Sc substituting for Al at the Σ5 (210)[001] symmetric tilt grain boundary in L12 Al3Sc, 2.68 solute atoms per nm² by r2SCAN + Landauer transport (remark: this method missed its lab check on pure metals' clean boundaries; may not be converged) → specific resistance added to the clean boundary's 0.53 fΩ m², specific resistance 2.06 fΩ m², mean electron reflection probability 54.3 %, Landauer conductance per area 0.2633 ×10¹⁵ S/m²
interstitial C at the Σ5 (310)[001] symmetric tilt grain boundary in CsCl-type NiAl, 3.86 solute atoms per nm² by PBEsol + Landauer transport (remark: the same calculation in r2SCAN missed its lab check on pure metals' clean boundaries) → specific resistance added to the clean boundary's 0.323 fΩ m², specific resistance 0.878 fΩ m², mean electron reflection probability 46.9 %, Landauer conductance per area 0.5341 ×10¹⁵ S/m²
Sn-decorated Σ13(510)/[001] STGB in bcc-Mo, substitutional (Mo replaced), solute loading 3.95 atoms per nm² by PBEsol + Landauer transport (remark: the same calculation in r2SCAN missed its lab check on pure metals' clean boundaries; may not be converged) → specific resistance added to the clean boundary's 0.374 fΩ m², specific resistance 0.934 fΩ m², mean electron reflection probability 54.3 %, Landauer conductance per area 0.5816 ×10¹⁵ S/m²
Mo at the (21-31) twin boundary in hcp Ru, substituting for Ru, 1.07 solute atoms per nm² by PBEsol + Landauer transport (remark: the same calculation in r2SCAN missed its lab check on pure metals' clean boundaries; may not be converged) → specific resistance added to the clean boundary's 0.017 fΩ m², specific resistance 0.784 fΩ m², mean electron reflection probability 54.2 %, Landauer conductance per area 0.6916 ×10¹⁵ S/m²
B at the Σ5 (210)[001] symmetric tilt grain boundary in fcc Rh, interstitial solute, 1.24×10¹⁴ atoms/cm² by PBEsol + Landauer transport (remark: the same calculation in r2SCAN missed its lab check on pure metals' clean boundaries; may not be converged) → specific resistance added to the clean boundary's 0.011 fΩ m², specific resistance 0.328 fΩ m², mean electron reflection probability 43.4 %, Landauer conductance per area 1.323 ×10¹⁵ S/m²
interstitial B at the Σ9 (221)[1-10] symmetric tilt grain boundary in fluorite CoSi2, 0.79 at/nm² of solute by PBEsol + Landauer transport (remark: the same calculation in r2SCAN missed its lab check on pure metals' clean boundaries; may not be converged) → specific resistance added to the clean boundary's -0.13 fΩ m², specific resistance 1.76 fΩ m², mean electron reflection probability 59.1 %, Landauer conductance per area 0.3356 ×10¹⁵ S/m²
Cl at the Σ13 (320)[001] symmetric tilt grain boundary in fcc Cu, substituting for Cu, 1.45 solute atoms per nm² by LAK + Landauer transport (remark: the same calculation in r2SCAN missed its lab check on pure metals' clean boundaries; may not be converged) → specific resistance added to the clean boundary's 0.231 fΩ m², specific resistance 0.351 fΩ m², mean electron reflection probability 29.0 %, Landauer conductance per area 0.8252 ×10¹⁵ S/m²
F interstitial at the Σ3 (112)[1-10] symmetric tilt grain boundary of CsCl-type RuAl, 2.29 at/nm² of solute by LAK + Landauer transport (remark: the same calculation in r2SCAN missed its lab check on pure metals' clean boundaries; may not be converged) → specific resistance added to the clean boundary's 0.332 fΩ m², specific resistance 1.03 fΩ m², mean electron reflection probability 58.4 %, Landauer conductance per area 0.5678 ×10¹⁵ S/m²